First-principles data

Within DFT (PBEsol), Y3ReB7 [Cmcm] (-2.4% biaxial strain in the (001) plane) is found to have a density of states within about 0.4 eV of the Fermi level of 0.287 states/eV per atom, an energy relative to the unstrained cell of 17.46 meV/atom and a mean in-plane stress, positive in tension of -10.19 GPa.

Within DFT (PBEsol), ordered Sr0.5Ca0.5ZrO3 [P4/mmm, tetragonal] is found to have a theoretical smallest direct gap of 3.573 eV.

Within DFT (PBE), Ag4CuNiGe2 [Pmm2, orthorhombic] (lattice fixed to that of Ag4CuNiSn2) is found to have a theoretical band gap of 0.00 eV.

Within PET-OMAD-S (machine-learned potential), Ti3P-type Ta3Si (-0.8% [001] uniaxial strain) is found to have a volume of 16.5 Å³ per atom.